First-principles data

Y$_{4}$ZnS$_{3}$ [R$\bar{3}$m, rhombohedral] by r²SCAN => G 45 GPa, Young's modulus E 115 GPa
Li7W5O16 [P1] by r²SCAN+U+rVV10 => G 57 GPa, Young's modulus E 143 GPa
YWN$_{2}$ [Pnma, orthorhombic] by r²SCAN => G 160 GPa, Young's modulus E 394 GPa
Na$_{2}$ZnIn$_{3}$ [R$\bar{3}$m, rhombohedral] by r²SCAN => G 17 GPa, Young's modulus E 44 GPa
HfV$_{2}$O$_{6}$ [Pbcn, orthorhombic] by r²SCAN+U => G 94 GPa, Young's modulus E 241 GPa
BiRhTe [P2$_{1}$3, cubic] by r²SCAN => G 60 GPa, Young's modulus E 150 GPa
K$_{3}$GaS$_{3}$ [P2$_{1}$/c, monoclinic] by r²SCAN => G 10 GPa, Young's modulus E 27 GPa
Ca$_{4}$As$_{2}$O$_{9}$ [P$\bar{3}$c1, trigonal] by r²SCAN => G 51 GPa, Young's modulus E 135 GPa
Mn$_{3}$Ni [P6$_{3}$/mmc, hexagonal] by r²SCAN => G 65 GPa, Young's modulus E 163 GPa
Ga4Sb3As [P-43m] by r²SCAN+rVV10 => G 37 GPa, Young's modulus E 92 GPa
Cd$_{4}$BeSe$_{5}$ [I$\bar{4}$, tetragonal] by r²SCAN => G 20 GPa, Young's modulus E 54 GPa
Sc$_{3}$In$_{2}$Se$_{6}$ [C2/m, monoclinic] by r²SCAN+rVV10 => G 29 GPa, Young's modulus E 72 GPa